Computed values

With r2SCAN-D4//rev-vdW-DF2, we obtain for solid Al2Ni(acac)4(OiPr)4 (molecular crystal, space group Ccce, 2 formula units per primitive cell) (remark: the same calculation in rev-vdW-DF2 missed its lab check on differences between like compounds) a sublimation energy excluding zero-point and thermal contributions of 164.7 kJ/mol, a Δ_subH at 298 K of 162.4 kJ/mol and a ΔE_disp (D4 part of the static sublimation energy) of 126.8 kJ/mol.

With r2SCAN+rVV10//rev-vdW-DF2, we obtain for the sublimation Ga2(C7H16NO)2(tBu)4(s) → Ga2(C7H16NO)2(tBu)4(g) (C7H16NO has SMILES CC(C)(C)NCCC[O-]) (crystalline molecular solid, C2/c, 4 formula units per primitive unit cell, crystallographic disorder removed in the model) (remark: the same calculation in rev-vdW-DF2 missed its lab check on differences between like compounds) a sublimation energy excluding zero-point and thermal contributions of 187.4 kJ/mol and an estimated sublimation enthalpy ΔH_sub at 298 K (static ΔE_sub − 2RT) of 182.5 kJ/mol.

Calculations on solid Os(C12H13)(C5Me5) (C12H13 has SMILES CC1(C)C=CC=C2C=CC=C[C-]21) (molecular crystal, P21/c symmetry, primitive-cell Z = 4, hypothetical structure with the Ru analogue as template) with r2SCAN-D4//rev-vdW-DF2 (remark: the same calculation in rev-vdW-DF2 missed its lab check on differences between like compounds) yield a sublimation energy excluding zero-point and thermal contributions of 103.2 kJ/mol, an estimated sublimation enthalpy ΔH_sub at 298 K (static ΔE_sub − 2RT) of 98.2 kJ/mol and a ΔE_disp (D4 part of the static sublimation energy) of 77.5 kJ/mol.

With r2SCAN+rVV10//rev-vdW-DF2, we obtain for solid C4ClF10Sb (SMILES FC(F)(F)[C](F)(F)[Sb]([Cl])[C](F)(F)C(F)(F)F) (molecular solid crystallizing in P21/c, primitive cell containing 4 formula units) (remark: the same calculation in rev-vdW-DF2 missed its lab check on differences between like compounds; the crystal's bond lengths may be wrong, to judge by measurements) a sublimation energy excluding zero-point and thermal contributions of 90.0 kJ/mol and a Δ_subH at 298 K of 85.4 kJ/mol.

With r2SCAN-D4//rev-vdW-DF2, we obtain for solid Cr(C6H7N)(CO)3 (C6H7N has SMILES Nc1ccccc1) (molecular solid crystallizing in P-1, primitive cell containing 2 formula units) (remark: the same calculation in rev-vdW-DF2 missed its lab check on differences between like compounds) a sublimation energy excluding zero-point and thermal contributions of 124.5 kJ/mol, a Δ_subH at 298 K of 118.2 kJ/mol and a ΔE_disp (D4 part of the static sublimation energy) of 52.2 kJ/mol.

With rev-vdW-DF2, we obtain for the sublimation Zr2(C8H20N2Si)4(s) → Zr2(C8H20N2Si)4(g) (C8H20N2Si has SMILES CC(C)[N-][Si](C)(C)[N-]C(C)C) (molecular crystal, space group P21/c, 4 formula units per primitive cell) (remark: this method missed its lab check on differences between like compounds; this functional's sublimation energies depend on the pseudopotentials) a sublimation energy excluding zero-point and thermal contributions of 189.9 kJ/mol, an estimated sublimation enthalpy ΔH_sub at 298 K (static ΔE_sub − 2RT) of 184.9 kJ/mol, an energy required to separate the crystal into isolated molecules frozen at their crystal geometry of 202.5 kJ/mol and an energy of the gas-phase optimised molecule relative to the isolated molecule in its crystal conformation of -12.7 kJ/mol.

Calculations on solid Cr(C5Me5)(C6H10)(NO) (C6H10 has SMILES C=C(C)C(=C)C) (molecular crystal, space group P21/c, 4 formula units per primitive cell) with PBE0-D4//rev-vdW-DF2 (remark: the same calculation in rev-vdW-DF2 missed its lab check on differences between like compounds) yield a sublimation energy excluding zero-point and thermal contributions of 93.4 kJ/mol, an estimated sublimation enthalpy ΔH_sub at 298 K (static ΔE_sub − 2RT) of 88.5 kJ/mol and a ΔE_disp (D4 part of the static sublimation energy) of 99.9 kJ/mol.

Calculations on solid TiZr(C5H11NO2)3(C3H7O)2 (C5H11NO2 has SMILES CN(CC[O-])CC[O-], C3H7O has SMILES CCC[O-]) (crystalline molecular solid, C2/c, 4 formula units per primitive unit cell, crystallographic disorder removed in the model) with PBE0-D4//rev-vdW-DF2 (remark: the same calculation in rev-vdW-DF2 missed its lab check on differences between like compounds) yield a sublimation energy excluding zero-point and thermal contributions of 143.6 kJ/mol, an estimated sublimation enthalpy ΔH_sub at 298 K (static ΔE_sub − 2RT) of 138.7 kJ/mol and a ΔE_disp (D4 part of the static sublimation energy) of 156.6 kJ/mol.

With r2SCAN-D4//rev-vdW-DF2, we obtain for the sublimation Ca2(iPr-guan)4(s) → Ca2(iPr-guan)4(g) (molecular crystal, P-1 symmetry, primitive-cell Z = 2, hypothetical structure with the Sr analogue as template) (remark: the same calculation in rev-vdW-DF2 missed its lab check on differences between like compounds) a sublimation energy excluding zero-point and thermal contributions of 161.5 kJ/mol, an estimated sublimation enthalpy ΔH_sub at 298 K (static ΔE_sub − 2RT) of 156.6 kJ/mol and a ΔE_disp (D4 part of the static sublimation energy) of 127.3 kJ/mol.

With r2SCAN-D4//rev-vdW-DF2, we obtain for solid Fe(C6H8P)(C5H5) (C6H8P has SMILES PCc1cc[cH-]c1) (molecular solid crystallizing in P21/c, primitive cell containing 4 formula units) (remark: the same calculation in rev-vdW-DF2 missed its lab check on differences between like compounds) a sublimation energy excluding zero-point and thermal contributions of 86.7 kJ/mol, a Δ_subH at 298 K of 81.8 kJ/mol and a ΔE_disp (D4 part of the static sublimation energy) of 54.6 kJ/mol.

Calculations on solid Gd(C5Me5)2(C6H8N) (C6H8N has SMILES Cc1ccc(C)[n-]1) (molecular crystal, P21/c symmetry, primitive-cell Z = 4, hypothetical structure with the Y analogue as template) with rev-vdW-DF2 (remark: this method missed its lab check on differences between like compounds; this functional's sublimation energies depend on the pseudopotentials) yield a sublimation energy excluding zero-point and thermal contributions of 151.4 kJ/mol, an estimated sublimation enthalpy ΔH_sub at 298 K (static ΔE_sub − 2RT) of 146.5 kJ/mol, an energy required to separate the crystal into isolated molecules frozen at their crystal geometry of 158.2 kJ/mol and an energy of the gas-phase optimised molecule relative to the isolated molecule in its crystal conformation of -6.8 kJ/mol.

Calculations on the sublimation 1/4 Zn4(C5H9O)4(Et)4(s) → ZnC7H14O(g) (C5H9O has SMILES [O-]CC1CCC1) (molecular solid crystallizing in I41/a, primitive cell containing 2 formula units) with rev-vdW-DF2 (remark: this method missed its lab check on differences between like compounds; this functional's sublimation energies depend on the pseudopotentials) yield a sublimation energy excluding zero-point and thermal contributions of 155.8 kJ/mol and a Δ_subH at 298 K of 151.2 kJ/mol.